1. Bi2Se3O10 [C2/c]: PBEsol+D3(BJ) calculated width of the largest electronic gap close to EF 3.477 eV, calculated E_gap (HOMO-LUMO) 3.477 eV
2. VTi2CN2 [I4/mmm], substitutional molybdenum impurity at the vanadium site (Mo_{V}), 1 of 5 replaced: PBEsol+DMFT maximum long-time d-shell magnetic moment in the paramagnetic phase 0.323 Bohr magnetons, instantaneous d-shell moment (maximum over sites) 1.793 Bohr magnetons
3. (010)-oriented Sc2Se3 surface [P21/m], 5.7 Å thick: HSE03 CBM depth below vacuum 4.0 eV
4. Sn6B3O9BrCl2 [R3]: SevenNet-0 (machine-learned potential) max. Γ phonon freq. (computed cell) 1162 cm⁻¹, enthalpy of mixing ΔH_mix from the P321 end members Sn2BO3Br and Sn2BO3Cl 1.662 meV per atom
5. RuSi7Ge8 [P-4m2], long dopant–dopant distance: HSE calculated width of the largest electronic gap close to EF 0.584 eV, calculated E_gap (HOMO-LUMO) 0.584 eV
6. Ag3Cl5F [Imm2]: SCAN+rVV10 calculated band gap Eg 0.0 eV
7. SnSb2Te4 [R-3m], substitutional cobalt impurity at the tin site (CoSn), 1 of 4 replaced: LDA (remark: doubtful: it includes the strain energy of another functional's geometry) substitutional energy 1.9 eV
8. CsAg3Se2 [C2/m], neutral Se vacancy (site 2 of 2), 36-atom cell, from the pure elements: GGA-PBEsol E_form 1.6 eV
9. PtTeSe4 [P-1], 2D sheet, 1L nanosheet: r2SCAN+D3(BJ) (remark: doubtful) hole effective mass (harmonic mean over directions) 0.931 mₑ
10. Ga3InAs2Sb2 [C2], substitutional titanium impurity at the indium site (TiIn), 1 of 4 replaced: HSE calculated width of the largest electronic gap close to EF 0.991 eV, calculated E_gap (HOMO-LUMO) 0.991 eV, total magnetic moment per cell 1 Bohr magnetons, largest local magnetic moment (spin contribution) 0.918 Bohr magnetons
11. Al3Ti2 [I4/mmm]: PET-OMAD-S (machine-learned potential) atomic volume 16 Å^3/atom
12. Cd2ZnSe3 [P31m], S substituting for Se (next to 3 Cd and 1 Zn), 1 in 18: r2SCAN+D3(BJ)-ATM substitutional energy -0.3 eV
13. V2AlC [R3m], (11-20) surface, 4.3 Å film: GGA-PBEsol calculated band gap Eg 0.0 eV [lab value: bulk V2AlC (MAX phase, P63/mmc): band gap = 0 eV (a metal, no gap)]
14. (101)-oriented Rh2KP2 surface [I4/mmm], 7.4 Å thick: r2SCAN+SOC surface energy σ 1.1 J/m²
15. AlSc3O6 [C2/m]: HSE calculated width of the largest electronic gap close to EF 4.942 eV, calculated E_gap (HOMO-LUMO) 4.942 eV
16. ZnLa2Ca [P4mm], neutral vacancy on the lanthanum sublattice (VLa) (13-fold site), 32-site supercell: vdW-DF-cx density of electronic states g(E) within roughly 0.4 eV on either side of the Fermi level 1.144 states/eV per atom
17. (100)-oriented stannite CdCu2SiTe4 surface, 9.1 Å thick: GGA-PBEsol (remark: doubtful: the cells may differ in a second way, such as a distortion that only some of them made, so their differences needn't come from the stated change) calculated band gap Eg 0.5 eV
18. Ag4Al3InSe8 [C2]: GGA-PBEsol hole effective mass (harmonic mean over directions) 0.272 mₑ, enthalpy of mixing ΔH_mix from the I-42d end members AgInSe2 and AgAlSe2 3.882 meV per atom
19. W2MoS4Se2 [P-6m2], Cr substituting for Mo, 1 in 4: r2SCAN+D3(BJ) lattice parameter a 3.199 Å, c lattice constant 19.48 Å, average distance from the impurity site to the 6 nearest atoms 2.430 Å, change in average atomic volume -0.718 %
20. In2YCsCl6 [R3], substitutional thallium impurity at the indium site (TlIn) (site 2 of 2), 1 of 6 replaced: GGA-PBEsol substitutional energy -0.4 eV
21. Zn2Pd2Ca [P4/mbm], substitutional indium impurity at the palladium site (InPd), 1 of 12 replaced: r²SCAN density of electronic states g(E) within roughly 0.4 eV on either side of the Fermi level 0.344 states/eV per atom
22. Ni6Sc2B [Fm-3m], substitutional aluminum impurity at the boron site (AlB), 1 of 4 replaced: HSE (remark: doubtful: the average over energy may be far from the value at the Fermi level itself, and can even change the other way) density of electronic states g(E) within roughly 0.4 eV on either side of the Fermi level 0.410 states/eV per atom
23. (10-10)-oriented Pd6Y2Sb3 surface [P-62m], 13.1 Å thick: HSE (remark: doubtful: the cells may differ in a second way, such as a distortion that only some of them made, so their differences needn't come from the stated change) E_vac − EF 4.1 eV
24. Al5P2As2Sb [Cm]: r²SCAN calculated Eg (direct) 1.335 eV